With r2SCAN ΔSCF, we obtain for the Cuᵢ-Lu_Hf associate in m-hafnium oxide (charge 0, atom: Lu with 7 O at 2.20 to 2.30 Å and 1 Cu at 2.70 Å, part of the defect) (remark: such values missed their lab check, which had only other elements) a Lu 4d core-level binding energy shift relative to substitutional Lu on the Hf site in charge state -1 of 0.30 eV, an initial-state term of ΔEB(Lu 4d) (reference: Lu on the Hf site, defect charge -1) of 0.40 eV and a core-hole screening contribution to the Lu 4d binding-energy shift with respect to substitutional Lu_Hf with charge -1 of -0.10 eV.